cinnabar (HgS) (P3221): theory against experiment

Thermal expansion at 300 K. Calculations give 17.5 10⁻⁶/K with r2SCAN+rVV10, 29.6 10⁻⁶/K with PET-OMAD-S (machine-learned potential), 23.05 10⁻⁶/K with DFT-r2SCAN and 24.39 10⁻⁶/K with DFT-PBEsol. In the lab it is 18.8 10⁻⁶/K (cinnabar (α), along c, 293 to 473 K) and 18.1 10⁻⁶/K (trigonal, in the basal plane, 293 to 473 K).

C33. Calculations give 50.59 GPa with r2SCAN+rVV10, 49.05 GPa with rev-vdW-DF2, 28.73 GPa with PET-OMat-S (machine-learned potential), 49.45 GPa with r2SCAN+D3(BJ), 53.74 GPa with PET-MAD-S 1.6+D3(BJ) (machine-learned potential), 84.42 GPa with vdW-DF-cx, 51.75 GPa with vdW-DF3-opt1, 72.23 GPa with DFT (LDA), 51.7 GPa with r2SCAN+rVV10 and r2SCAN, 47.74 GPa with PBE+D3(BJ), 51.35 GPa with DFT-PBEsol, 51.77 GPa with PET-OMAD-S (machine-learned potential) and 42.09 GPa with DFT-r2SCAN. Measurements give 50.92 GPa (cinnabar, single crystal).

C13. Calculations give 18.09 GPa with PET-OMAD-S (machine-learned potential), 20.77 GPa with PET-MAD-S 1.6+D3(BJ) (machine-learned potential), 11.65 GPa with DFT-r2SCAN, 31.43 GPa with DFT (LDA), 4.25 GPa with PET-OMat-S (machine-learned potential), 17.49 GPa with r2SCAN+rVV10, 18.66 GPa with vdW-DF3-opt1, 15.83 GPa with DFT-PBEsol, 15.53 GPa with PBE+D3(BJ), 17.9 GPa with r2SCAN+rVV10 and r2SCAN, 16.58 GPa with rev-vdW-DF2 and 16.07 GPa with r2SCAN+D3(BJ). Measurements give 8.66 GPa (α (cinnabar), single crystal, constant electric field).